* AlBrI2 adsorbate on γ-phase TiAl(110) with Al termination: r2SCAN+rVV10//rev-vdW-DF2 (remark: the same calculation in rev-vdW-DF2 missed its lab check; some starts fell apart, so it may be short-lived; the slab's lower magnetic state isn't used) adsorption energy (negative if bound) -2.37 eV, formation energy (against Al(s), HBr(g), HI(g) and H2(g)) -5.30 eV
* CaPd2P2 in I4/mmm, r2SCAN-relaxed structure: HSE06 + Boltzmann transport with a constant mean free path (remark: not checked against measurements) transverse orbital magnetoresistance Δρ/ρ (averaged over three axes, with field times mean free path at 100 T nm) 0.26 %, transverse orbital magnetoresistance Δρ/ρ (averaged over three axes, with field times mean free path at 1000 T nm) 13 %, longitudinal orbital magnetoresistance Δρ/ρ (averaged over three axes, with field times mean free path at 100 T nm) 0.21 %, longitudinal orbital magnetoresistance Δρ/ρ (averaged over three axes, with field times mean free path at 1000 T nm) 12 %
* loss of one N atom from adsorbed CCN to the surface, forming C2* and N*, on Si-terminated MoSi2(112) in the tetragonal phase: rev-vdW-DF2 (remark: not checked against measurements; the surface itself rearranges) reaction energy (each species adsorbed separately) 0.38 eV
* clean Si(001)-2×1, reaction Sn (adatom) + Si (top layer) → Sn (top layer) + Si (adatom) (an adatom's exchange into the top layer), 2.36 nm² cell: r2SCAN+rVV10 (remark: not checked against measurements; a bare dimer is flat rather than buckled in some state; a structure isn't fully relaxed; its electronic state is in doubt) activation barrier 1.20 eV, reverse barrier 1.01 eV, overall barrier (largest rise from any state to a later one) 1.24 eV
* Au in Fm-3m, freestanding 4.05-nm-thick (111)-oriented thin film, 17 ML thick: DFT-r2SCAN relaxed interlayer spacing (layers 1 and 2 from the top) 2.410 Å, relaxed interlayer spacing (layers 2 and 3 from the top) 2.363 Å, relaxed interlayer spacing (layers 3 and 4 from the top) 2.363 Å
* gas-phase reaction Al(C2H5)2(hfac) → Al(C2H5)(hfac) + C2H5, hfac: hexafluoroacetylacetonate: a collision-limit estimate on PBE0-D3(BJ) with Lindemann falloff (remark: not checked against measurements) log10 of an upper bound on the rate constant in s⁻¹ (300 °C, in 100 Pa of N2) -0.2
* Hf0.5Zr0.5O2 in the monoclinic P21/c phase, Nb substituting on 12.5% of cation sites and N on 6.25% of anion sites, relaxed lattice parameters and positions (zero stress), one Hf14Zr14Nb4O60N4 SQS, no configurational averaging: DFT (LDA) mean static permittivity (at fixed strain) 20.5, lowest principal static permittivity (at fixed strain) 16.3, middle principal static permittivity (at fixed strain) 22.1, highest principal static permittivity (at fixed strain) 23.0
* one Ga atom on free-standing pristine monolayer 1H-TaS2, at the transition state for passing through: rev-vdW-DF2 deformation energy of the sheet 5.28 eV
* Cu in Fm-3m, free-standing 0.63 nm diameter [110] nanowire, 7 atoms per repeat, 300 K, current along the wire: RPBE on rescaled r2SCAN geometries (remark: not checked against measurements) ballistic conductance (Fermi level shifted by -0.2 eV) 4.97 G₀, ballistic conductance (Fermi level shifted by -0.1 eV) 5.27 G₀, ballistic conductance (Fermi level shifted by +0.1 eV) 5.99 G₀, ballistic conductance (Fermi level shifted by +0.2 eV) 5.71 G₀
* the reaction COH* → OH* + C* on Ru(0001) precovered with 9.8 O per nm², 1.02 nm² cell: RPBE//rev-vdW-DF2 (remark: not checked against measurements) reaction energy (each species adsorbed separately) 1.29 eV
* bare (100)-oriented silicon surface with asymmetric dimers in a primitive (2×2) pattern, C atom (bonded to H and 2 C) of intact adsorbed hexafluoroacetylacetone (enol), surface coverage 0.85 nm⁻²: r2SCAN+rVV10 bond length C-H 1.08 Å, shortest bond length C-C 1.34 Å, longest bond length C-C 1.50 Å, height above the adsorbate-free surface's top heavy atom 2.3 Å
* one O2 on free-standing 1L h-BN with a ring hexavacancy (6 edge atoms, one H each): transition-state theory on RPBE-D3(0) on r2SCAN+rVV10 geometries (remark: not checked against measurements; the molecule can also react with the sheet; rough, by a factor of ten or more; no tunnelling) log10 of the rate of crossing the barrier through the sheet in s⁻¹ (per opening, from the gas at 1 bar, 25 °C) -10.2, log10 of the rate of crossing the barrier through the sheet in s⁻¹ (per opening, from the gas at 1 bar, 400 °C) -1.5
* amorphous InGaZnO4 quenched at 270 K/ps, O atom (bonded to 1 In and 2 Ga; 2.70 Å from the defect) at an O vacancy (charge +2; the missing O was bonded to 3 In and 1 Ga; nearest metals In at 2.0 Å, In at 2.2 Å, Ga at 2.8 Å, In at 2.8 Å and In at 3.5 Å): DFT-r2SCAN (remark: not checked against measurements; a learned potential made the glass; the structure isn't a minimum in HSE06; includes a lasting rearrangement of the glass; without the cell's charged background, about 0.2 eV higher per unit of positive charge; with the core hole its sign may differ) initial-state O 1s binding-energy shift (relative to its element's mean in the defect-free film) 0.42 eV, initial-state O 1s binding-energy shift (relative to the same atom without the defect) 0.27 eV
* NH3* dissociation to NH2* + H* on (CH3)3CN/Mo(110) with 1.7 (CH3)3CN species/nm², supercell area of 1.75 nm²: harmonic transition-state theory on r2SCAN+rVV10//rev-vdW-DF2 (remark: the same calculation in rev-vdW-DF2 missed its lab check on clean surfaces' barriers) log10 of the forward rate constant in s⁻¹ (200 °C) 6.6, log10 of the forward rate constant in s⁻¹ (300 °C) 7.6, log10 of the forward rate constant in s⁻¹ (400 °C) 8.2, log10 of the backward rate constant in s⁻¹ (300 °C, per site at unit coverages) -2.1
* the reaction ZrCl* + H* → Zr* + HCl* on Si-terminated ZrSi2(021) (axes c < a < b): harmonic transition-state theory on optB88-vdW//rev-vdW-DF2 (remark: the same calculation in rev-vdW-DF2 missed its lab check on barriers; probably too high; no saddle, and the path may rise further) log10 of the forward rate constant in s⁻¹ (200 °C, per site at unit coverages) -15.6, log10 of the forward rate constant in s⁻¹ (300 °C, per site at unit coverages) -10.5, log10 of the forward rate constant in s⁻¹ (400 °C, per site at unit coverages) -6.8
* gaseous NiCp, name: (cyclopentadienyl)nickel: binary-encounter-Bethe (BEB) theory on Hartree-Fock orbitals with an ωB97M-V threshold (remark: not checked against measurements; Hartree-Fock's electronic state may differ from DFT's) total electron-impact ionization cross section at 8 eV 0.182 Å², total electron-impact ionization cross section at 10 eV 0.957 Å², total electron-impact ionization cross section at 12 eV 1.74 Å², total electron-impact ionization cross section at 15 eV 3.05 Å², total electron-impact ionization cross section at 20 eV 5.66 Å², total electron-impact ionization cross section at 30 eV 9.66 Å²